PBEsol+DMFT gives ordered RuAl0.75In2.25 (P1, no. 1) a largest long-lived d-shell local moment in the paramagnetic state of 0.048 Bohr magnetons, a largest instantaneous d-shell magnetic moment of 1.427 Bohr magnetons and a m*/m_band of 1.061.

PBEsol+DMFT predicts that ordered TiPtSn0.5Si0.5 (P-4m2, no. 115) has a largest long-lived d-shell local moment in the paramagnetic state of 0.048 Bohr magnetons and a largest instantaneous d-shell magnetic moment of 1.603 Bohr magnetons.

PBEsol+DMFT predicts that Sn2VTa (I4mm, no. 107) (3 GPa) has a largest long-lived d-shell local moment in the paramagnetic state of 0.383 Bohr magnetons, a largest instantaneous d-shell magnetic moment of 1.873 Bohr magnetons and a m*/m_band of 1.229.

PBEsol+DMFT predicts that GaRh2BaAs (I4mm, no. 107) (biaxially strained by +1% in the (100) plane) has a largest long-lived d-shell local moment in the paramagnetic state of 0.047 Bohr magnetons, a largest instantaneous d-shell magnetic moment of 1.175 Bohr magnetons and a m*/m_band of 1.068.

PBEsol+DMFT predicts that WV (Pm-3m, no. 221) has a largest long-lived d-shell local moment in the paramagnetic state of 0.108 Bohr magnetons, a largest instantaneous d-shell magnetic moment of 1.780 Bohr magnetons and a m*/m_band of 1.113.

PBEsol+DMFT predicts that TiMoSSe3 (P3m1) (+1.6% biaxial strain in the (0001) plane, other dimensions held) has a largest long-lived d-shell local moment in the paramagnetic state of 0.113 Bohr magnetons, a largest instantaneous d-shell magnetic moment of 1.772 Bohr magnetons and a m*/m_band of 1.109.

PBEsol+DMFT predicts that half-Heusler TaFeSb (F-43m) (+1.6% biaxial strain in the (111) plane) has a largest long-lived d-shell local moment in the paramagnetic state of 0.000 Bohr magnetons and a largest instantaneous d-shell magnetic moment of 1.653 Bohr magnetons.

PBEsol+DMFT predicts that Zr3IrNi2Zn3 (P-62m) has a largest long-lived d-shell local moment in the paramagnetic state of 0.031 Bohr magnetons, a largest instantaneous d-shell magnetic moment of 1.025 Bohr magnetons and a m*/m_band of 1.049.

PBEsol+DMFT predicts that ordered SrCo3Al1.5Ga0.5 (P-6m2, no. 187) has a largest long-lived d-shell local moment in the paramagnetic state of 0.626 Bohr magnetons, a largest instantaneous d-shell magnetic moment of 1.459 Bohr magnetons and a m*/m_band of 2.355.

PBEsol+DMFT gives CoCuIn3 (P3m1) a largest long-lived d-shell local moment in the paramagnetic state of 0.203 Bohr magnetons, a largest instantaneous d-shell magnetic moment of 1.395 Bohr magnetons and a m*/m_band of 1.355.

PBEsol+DMFT predicts that In3Ru (P42/mnm, no. 136) has a largest long-lived d-shell local moment in the paramagnetic state of 0.029 Bohr magnetons and a largest instantaneous d-shell magnetic moment of 1.449 Bohr magnetons.

PBEsol+DMFT predicts that TiPtS2Se2 (P-3m1) (at 6 GPa) has a largest long-lived d-shell local moment in the paramagnetic state of 0.098 Bohr magnetons, a largest instantaneous d-shell magnetic moment of 1.491 Bohr magnetons and a m*/m_band of 1.081.

PBEsol+DMFT predicts that TiSiO4 (I-4) has a largest long-lived d-shell local moment in the paramagnetic state of 0.007 Bohr magnetons and a largest instantaneous d-shell magnetic moment of 1.202 Bohr magnetons.

PBEsol+DMFT predicts that Rh2CdHg3 (Cmmm) has a largest long-lived d-shell local moment in the paramagnetic state of 0.043 Bohr magnetons, a largest instantaneous d-shell magnetic moment of 1.065 Bohr magnetons and a m*/m_band of 1.139.

PBEsol+DMFT predicts that Mo3S5Se (R3, no. 146) (at the lattice parameters of Zr3S5Se) has a largest long-lived d-shell local moment in the paramagnetic state of 0.080 Bohr magnetons and a largest instantaneous d-shell magnetic moment of 1.712 Bohr magnetons.

PBEsol+DMFT gives MoZrS2Te2 (P-6m2, no. 187) a largest long-lived d-shell local moment in the paramagnetic state of 0.123 Bohr magnetons, a largest instantaneous d-shell magnetic moment of 1.791 Bohr magnetons and a m*/m_band of 1.045.